- Mg4ZnTe5 in R3m, (11-26) surface: r2SCAN+rVV10 surface formation energy 0.61 J/m²
- LBO (LiB₃O₅), (100) surface: DFT (r2SCAN) surface formation energy 0.83 J/m²
- V3Au2 in I4/mmm, (001) surface: DFT (r2SCAN) surface formation energy 1.20 J/m²
- intermetallic MoCo₃(112̄2) in #187: DFT (r2SCAN) surface formation energy 2.09 J/m²